InGa3Se3S (P3m1), neutral Se on the S site, 32-site supercell by PBEsol+D3 => calculated widest DOS gap near the Fermi level EF 0.647 eV, calculated HOMO-LUMO energy gap ΔEHL 0.647 eV